First-principles data

When the (110) surface of Ca3SbN (Pm-3m) is calculated with DFT (r2SCAN), the VBM depth below vacuum is 1.9 eV.
When YLaI₂Cl₄ (Amm2) is calculated with r2SCAN+U, at the ground state's structure, the Ce(III) 5d level depth below E_C (est.) is 0.34 eV.
When BeP₂ (C2/c) is calculated with DFT (r2SCAN), the elastic shear modulus is 78 GPa and the Young's modulus (Y) is 183 GPa.
We ran DFT (r2SCAN) on Tl₂Fe₄Ti₅ (Cmmm) (remark: the magnetic order is undecided) and found that its maximum atomic magnetic moment μ_max is 1.90 Bohr magnetons, its spontaneous magnetization is 0.08 T and its spin polarization ratio at the Fermi energy (absolute value) is 24 %.
When Al₅Lu₃O₁₂ (Ia3̄d) is calculated with DFT (r2SCAN), the atomic volume is 11 A^3/atom.
When Zr16Te31 (P3m1) is calculated with DFT (r2SCAN), the incompressibility is 19 GPa.
When a (011̄2)-oriented Al₂PtLi₂ surface (P3̄m1) is calculated with DFT (r2SCAN), the specific surface energy is 0.4 J/m².
We ran DFT (r2SCAN) on a (001)-oriented V₅Cr₂Al₅O₁₈ surface (P1̄) and found that its specific surface energy is 1.6 J/m².
When V₂TiGaN₂ (P6₃/mmc) is calculated with DFT (r2SCAN), the incompressibility is 189 GPa.
When Ce₄La₂O₁₁ (P2₁/c) is calculated with DFT (r2SCAN), the density ρ is 6.61 g cm⁻³, the signed distance to the hull of all other phases (positive above) is -8 meV atom⁻¹ and the cohesion energy is 6.95 eV atom⁻¹.
We ran r2SCAN+rVV10 on PtBa₅Se₄ (I4/m) and found that its atomic volume is 35 A^3/atom.
We ran r2SCAN+rVV10 on Bi₇RuO₃₂N₈ (Cm) and found that its net magnetic moment μ is 0.0 Bohr magnetons per atom.
We ran a fit to the RPA's screening (on r2SCAN's bands) on SbO₅P (C2/c) and found that its range-separation parameter is 1.41 Å⁻¹.
When NaCu2VO4 (C2/c) is calculated with DFT (r2SCAN), the theoretical VBM–CBM gap is 1.4 eV.
When Sc₅C₂O₃ (C2/m) is calculated with DFT (r2SCAN), the atomic volume is 12 A^3/atom.
When Cs2MgS2 (P-4m2) (no spin) is calculated with r2SCAN+rVV10, the atomic volume is 30 A^3/atom.
We ran DFT (r2SCAN) on RbKCu2Te2 (P-3m1) and found that its formation energy is -0.7 eV atom⁻¹.
When Mo₂N (P4/nmm) is calculated with revTPSS, the net magnetic moment μ is 0.0 Bohr magnetons per atom.
When AlCo₂₈ (I4̄3m) is calculated with DFT (r2SCAN), the incompressibility is 216 GPa.
We ran DFT (r2SCAN) on MgHf4C3N2 (R-3m) and found that its elastic shear modulus is 167 GPa and its Young's modulus (Y) is 400 GPa.
We ran DFT (r2SCAN) on a (110)-oriented L21 AlTiFe₂ surface and found that its work function is 4.5 eV.
We ran DFT (r2SCAN) on Hf₇BiO₁₆ (P1) and found that its elastic shear modulus is 104 GPa and its Young's modulus (Y) is 264 GPa.
When a (11̄0)-oriented TcAlY₇Si₇O₂₈ surface (P1) is calculated with DFT (r2SCAN) (remark: may be polar), the specific surface energy is 1.2 J/m².
We ran DFT (r2SCAN) on a (001)-oriented Ti₃BO surface (P2₁/c) and found that its specific surface energy is 2.2 J/m².
When Hf2Te (C2/m) is calculated with DFT (r2SCAN), the average surface energy of the equilibrium crystal shape is 0.52 J/m², the relative area of the most exposed facet family in the Wulff construction is 50 %, the equilibrium crystal shape (ECS) flatness is 2.86, the elongation of the Wulff shape is 1.44, the ECS sphericity is 0.67 and the ΔE_f (5 nm particle) is -0.402 eV atom⁻¹.
When HfY₃N₄ (R3̄m) is calculated with DFT (r2SCAN), the net magnetic moment μ is 0.0 Bohr magnetons per atom.
We ran DFT (r2SCAN) on TaIr3Au2 (P-3m1) and found that its formation energy is -0.4 eV atom⁻¹.
When Cs₂GeSb₂ (C2/c) is calculated with the study of doping limits (r2SCAN+rVV10, against HSE06's band edges), the p-type pinning energy relative to the VBM is -0.45 eV and the n-type Fermi-level pinning position below the conduction band edge is -0.41 eV.
We ran hybrid DFT (HSE06) on MgMnTa4O12 (Cmmm) and found that its theoretical VBM–CBM gap is 3.3 eV.
We ran hybrid DFT (HSE06) on CuRbSe (P6₃/mmc) and found that its theoretical smallest direct gap is 1.23 eV, its theoretical SOC-corrected band gap is 1.18 eV, its density ρ is 4.73 g cm⁻³ and its signed distance to the hull of all other phases (positive above) is 41 meV atom⁻¹.
We ran r2SCAN+rVV10 on In₃AgAs₂S₂ (P4̄m2) and found that its formation energy is -0.4 eV atom⁻¹.
We ran DFT (r2SCAN) on Al₇Cu₂₄Sc (Pm3̄m) and found that its density ρ is 7.41 g cm⁻³, its signed distance to the hull of all other phases (positive above) is 37 meV atom⁻¹, its cohesion energy is 4.01 eV atom⁻¹ and its DOS(E_F) is 0.35 per eV per atom.